| crystal | space group | case | method | remark | result |
|---|---|---|---|---|---|
| H₂O₂-mediated Zr–O bond scission in the ZrO₂ model cluster Zr(OH)₃-OZr(OH)₃ in water without cleavage of the etchant's O–O bond | - | 3 further explicit waters, etchant at 1 mol/L, a path on which the metal first binds the new group | ωB97M-V/SMD//B3LYP-D4 | this method missed its lab check; the change with temperature is unreliable; the metal has fewer neighbors than in many solids, so may react far more easily than its film; the metal may hold too few waters; ωB97M-V's barriers on metals are below measured ones; forms with a further bridge, which can be much lower, were left out | activation free energy at 80 °C (largest rise from the reactants or any earlier minimum) 58.7 kJ mol⁻¹; decadic logarithm of the Eyring–Polanyi rate per bond in s⁻¹ at 80 °C with etchant at 1 mol dm⁻³ 4.2 |
| gaseous TiBr2 | - | name: titanium dibromide | B2GP-PLYP-D3(BJ)//ωB97X-D3(BJ) | not checked against measurements | adiabatic ionization potential 7.97 eV |
| SiC | P6₃mc | C-site B impurity at the basal 90° Shockley partial dislocation with Si core, 4H polytype, Burgers vector 1/3⟨1-100⟩, line along ⟨11-20⟩, glide plane (0001), core structure: glide set, with the double-period reconstruction, one defect per 12.3 Å of line | HSE06 on r2SCAN geometries | the same calculation in r2SCAN missed its lab check in Si | dislocation binding energy for a Fermi level 0.6 eV above the valence band maximum, positive if attractive 2.69 eV; dislocation binding energy for a Fermi level 2.91 eV above the valence band maximum, positive if attractive 0.97 eV |
| gas-phase reaction MoHCl3(thf)2 → MoCl2(thf)2 + HCl | - | thf: tetrahydrofuran | ωB97M-V//PBE0-D3(BJ) | not checked against measurements | ΔH(298 K) of reaction 92.9 kJ mol⁻¹; Δ_rG (298 K, 1 bar) 44 kJ mol⁻¹; Δ_rG (500 K, 1 bar) 11 kJ mol⁻¹; Δ_rG (700 K, 1 bar) -21 kJ mol⁻¹ |